## a-InGaZnO4 (low density, 5.24 g/cc), O atom (bonded to 2 In and 1 Ga; 3.76 Å from the defect) at an O vacancy holding one H (charge -1; as H on metal; the missing O was bonded to 2 In and 1 Zn; nearest metals In at 1.6 Å, In at 1.8 Å, Zn at 2.2 Å, Zn at 2.6 Å and In at 3.4 Å)
LAK on r2SCAN geometries results
remark: such values missed their lab check; a learned potential made the glass; metals trap two of the electrons, and in HSE06 such forms are almost never as stable as charge +1
quadrupole coupling C_Q of ¹⁷O: 6.16 MHz

## amorphous In-Ga-Zn oxide (In:Ga:Zn = 2:1:1), O atom (bonded to 2 In and 1 Ga; 2.90 Å from the defect) at an O vacancy holding one H (charge +1; as H on metal; the missing O was bonded to 1 In and 2 Ga; nearest metals In at 1.9 Å, Ga at 2.4 Å, Ga at 2.7 Å, Zn at 3.2 Å and Zn at 3.3 Å)
HSE06 on r2SCAN geometries results
remark: such values missed their lab check; a learned potential made the glass
quadrupole coupling C_Q of ¹⁷O: -4.15 MHz

## amorphous In-Ga-Zn oxide (In:Ga:Zn = 4:2:3), O atom (bonded to 1 In, 1 Ga and 1 Zn; to 1 In, 2 Ga and 1 Zn without the defect; 2.93 Å from the defect) at an O vacancy (charge +2; the missing O was bonded to 3 In and 1 Ga; nearest metals In at 2.0 Å, In at 2.4 Å, In at 2.7 Å, Ga at 2.9 Å and In at 3.2 Å)
HSE06 on r2SCAN geometries results
remark: such values missed their lab check; a learned potential made the glass
quadrupole coupling C_Q of ¹⁷O: 6.87 MHz

## amorphous indium-zinc oxide (1:3 In:Zn), O atom (bonded to 1 In and 3 Zn; 3.59 Å from the defect) at an O vacancy (charge 0; the missing O was bonded to 1 In and 3 Zn; nearest metals In at 1.7 Å, Zn at 1.8 Å, Zn at 1.9 Å, Zn at 2.3 Å and Zn at 3.4 Å)
HSE06 on r2SCAN geometries results
remark: such values missed their lab check; a learned potential made the glass
quadrupole coupling C_Q of ¹⁷O: 4.77 MHz

## amorphous In-Ga-Zn-O (In:Ga:Zn = 1:1:2), O atom (bonded to 1 In and 3 Zn; 3.79 Å from the defect) at interstitial H (charge -1; as a hydroxyl; nearest metals Zn at 2.3 Å, Zn at 2.4 Å, In at 2.5 Å, Zn at 2.8 Å and Zn at 3.1 Å)
LAK on r2SCAN geometries results
remark: such values missed their lab check; a learned potential made the glass; metals trap two of the electrons, and in HSE06 such forms are almost never as stable as charge +1
quadrupole coupling C_Q of ¹⁷O: 1.59 MHz

## amorphous In-Ga-Zn-O (In:Ga:Zn = 3:1:2), O atom (bonded to 3 In and 1 Zn at 1.95 to 2.25 Å), no defects, quench #2
DFT (r2SCAN) results
remark: such values missed their lab check; a learned potential made the glass
quadrupole coupling C_Q of ¹⁷O: -1.85 MHz
field-gradient asymmetry η: 0.58